First-principles data

When Bi<sub>2</sub>CuS<sub>4</sub> [C2/m, monoclinic] is calculated with r²SCAN, the lattice constant a is 12.40 Å, the lattice constant b is 3.980 Å, the lattice constant c is 14.25 Å, the density is 6.361 g/cm³, the mean distance to the nearest neighbour is 2.481 Å and the β of the conventional cell is 115.1 °.